## rubidium potassium sodium oxide (Rb2KNaO2) (Ibam)
r2SCAN results
non-SOC r2SCAN band gap: 2.41 eV

## CuH4P2O6 (P21/c)
r2SCAN results
mean Cu spin magnetic moment including the spin polarization it induces: 1 μB

## mercury beryllium sulfide (HgBeS2) (Pmn2_1)
r2SCAN results
average partial charge on mercury by Bader partitioning: 0.60 e
average partial charge on beryllium by Bader partitioning: 1.68 e
average partial charge on sulfur by Bader partitioning: -1.14 e

## SnSiO3 (P2/c)
r2SCAN results
effective mass of electrons along the crystallographic b axis: 0.71 m_e
m_e* at 15° from the ab-plane normal: 2.3 m_e
electron effective mass at 15° from the a axis: 7.3 m_e

## Ca3AgAl3Sn2 intermetallic (P-62m)
r2SCAN results
remark: metallic, and in good metals electrons carry most of the heat
κ_e (Wiedemann–Franz, 300 K): 22 W/(m K)
B/G: 1.35
speed of longitudinal sound waves: 5.09 km/s
sound velocity v_T (shear mode): 3.11 km/s
average elastic wave velocity v_m: 3.43 km/s
Debye temperature T_D: 357 K
minimum lattice thermal conductivity κ_min: 0.77 W/(m K)

## calcium tungsten nitride (Ca2WN3) (P-1)
r2SCAN results
ΔE_f: -1.12 eV atom⁻¹

## MgCd3Br8 (R-3m)
r2SCAN+rVV10 results
m_h* (ab plane): 3.5 m_e
m_h* (∥ c): 1.8 m_e

## barium magnesium zinc germanide (BaMg2ZnGe) (I4mm)
r2SCAN results
occupation n_4p per Ge atom: 4.3
E_F-referenced center of mass of the occupied Ge 4p partial DOS: -1.89 eV

## Ca3B2N4 (Pnnm)
r2SCAN results
mean Ca Bader volume: 12.6 Å3
mean B Bader volume: 3.5 Å3
mean N Bader volume: 21.1 Å3

## Ag5AuZn6 intermetallic (Cmmm)
r2SCAN results
reflectivity for light of wavelength 450 nm: 57 %
reflectivity for light of wavelength 550 nm: 62 %
reflectivity for light of wavelength 633 nm: 81 %
reflectivity for light of wavelength 650 nm: 86 %

## Ca2CoIrO6 (P21/c)
r2SCAN+U results
average partial charge on calcium by Bader partitioning: 1.61 e
average partial charge on cobalt by Bader partitioning: 1.48 e
average partial charge on iridium by Bader partitioning: 2.22 e
average partial charge on oxygen by Bader partitioning: -1.15 e

## La2PtGa7 intermetallic (P-4m2)
r2SCAN results
reflectivity for light of wavelength 450 nm: 59 %
reflectivity for light of wavelength 550 nm: 63 %
reflectivity for light of wavelength 633 nm: 64 %
reflectivity for light of wavelength 650 nm: 65 %